DFT results

MgCd2S2Te [P3m1], +3% biaxial strain in the (0001) plane / DFT-r2SCAN / min. optical phonon freq. at Γ (imag. as negative) 34.72 cm^-1
MgCdHg4Te6 [P3m1], +1.5% biaxial strain in the (0001) plane / DFT-PBEsol / min. optical phonon freq. at Γ (imag. as negative) 14.92 cm^-1
tetragonal SiBr4 [I-42m, No. 121] / PET-OMAD-S+D3(BJ) (machine-learned potential) / min. optical phonon freq. at Γ (imag. as negative) 45.58 cm^-1
tetragonal Al2B3N5 [I-4m2, No. 119], +2% biaxial strain parallel to (100) / DFT-PBEsol / min. optical phonon freq. at Γ (imag. as negative) 206.7 cm^-1